First-principles data

According to r2SCAN, O6RhSr3Zn (space group R-3c, rhombohedral) has a width of hyperbolic range of 0.33 eV and a mean interband ε2 from 800 to 2500 nm of 0.62.

At the r2SCAN level, Ir3La2MgSi4 (space group P-4m2, tetragonal) shows a width of hyperbolic range of 0.00 eV and a mean interband ε2 from 800 to 2500 nm of 38.

At the r2SCAN level, CaIn2Pd5 (space group Immm, orthorhombic) shows a width of hyperbolic range of 0.00 eV and a mean interband ε2 from 800 to 2500 nm of 35.

At the r2SCAN level, Ca5CuZn4 (space group P4/mmm, tetragonal) shows a width of hyperbolic range of 0.00 eV and a mean interband ε2 from 800 to 2500 nm of 12.

According to r2SCAN, Al5Ga4 (space group Cmmm, orthorhombic) has a width of hyperbolic range of 0.00 eV and a mean interband ε2 from 800 to 2500 nm of 79.

According to r2SCAN, Nb12Sb3Ta (space group Pmmm, orthorhombic) has a width of hyperbolic range of 0.00 eV and a mean interband ε2 from 800 to 2500 nm of 64.

At the r2SCAN level, ordered CaRh2Sb1.5As0.5 (space group P-4m2, tetragonal) shows a width of hyperbolic range of 0.00 eV and a mean interband ε2 from 800 to 2500 nm of 35.

According to r²SCAN+rVV10, Ag5Br4Cl2 (space group C2/m, monoclinic) has a width of hyperbolic range of 0.01 eV and a mean interband ε2 from 800 to 2500 nm of 2.8.

At the r2SCAN level, Ba2Mg6ZnAl (space group R-3m) shows a width of hyperbolic range of 0.00 eV and a mean interband ε2 from 800 to 2500 nm of 43.

At the r2SCAN level, Au6InZr (space group C2/m, monoclinic) shows a width of hyperbolic range of 0.00 eV and a mean interband ε2 from 800 to 2500 nm of 48.

According to r2SCAN, Th2CoC (space group Cmcm) has a width of hyperbolic range of 0.02 eV and a mean interband ε2 from 800 to 2500 nm of 38.

At the r2SCAN level, Al2CaZn5 (space group Immm, orthorhombic) shows a width of hyperbolic range of 0.00 eV and a mean interband ε2 from 800 to 2500 nm of 40.

At the r2SCAN level, AlHf4Pt (space group I422, tetragonal) shows a width of hyperbolic range of 0.00 eV and a mean interband ε2 from 800 to 2500 nm of 57.

At the r²SCAN+rVV10 level, CaPSn (space group P4/nmm, tetragonal) shows a width of hyperbolic range of 0.49 eV and a mean interband ε2 from 800 to 2500 nm of 5.9.

According to r2SCAN, AgS8Ti4 (space group C2/m, monoclinic) has a width of hyperbolic range of 0.08 eV and a mean interband ε2 from 800 to 2500 nm of 6.4.

According to r2SCAN, Rh4SrZn8 (space group I4/mmm, tetragonal) has a width of hyperbolic range of 0.00 eV and a mean interband ε2 from 800 to 2500 nm of 29.

At the r2SCAN level, CaMgRhIn3 (space group Pmma) shows a width of hyperbolic range of 0.00 eV and a mean interband ε2 from 800 to 2500 nm of 25.

According to r2SCAN, Pd3SnSr3 (space group Cmcm, orthorhombic) has a width of hyperbolic range of 0.00 eV and a mean interband ε2 from 800 to 2500 nm of 34.

According to r2SCAN, Au5Ca2Ga3 (space group P-4m2, tetragonal) has a width of hyperbolic range of 0.00 eV and a mean interband ε2 from 800 to 2500 nm of 37.

According to r2SCAN, AuGaY2 (space group P2_1/m, monoclinic) has a width of hyperbolic range of 0.00 eV and a mean interband ε2 from 800 to 2500 nm of 38.

According to r2SCAN, Ba3Mg4Zn4 (space group Immm, orthorhombic) has a width of hyperbolic range of 0.00 eV and a mean interband ε2 from 800 to 2500 nm of 38.

According to r2SCAN, AlCoFe6 (space group P4/mmm, tetragonal) has a width of hyperbolic range of 0.00 eV and a mean interband ε2 from 800 to 2500 nm of 36.

According to r2SCAN, Ag3Al6Zn (space group P-3m1, trigonal) has a width of hyperbolic range of 0.00 eV and a mean interband ε2 from 800 to 2500 nm of 94.

At the r2SCAN level, Mg6AlSn (space group Amm2) shows a width of hyperbolic range of 0.00 eV and a mean interband ε2 from 800 to 2500 nm of 81.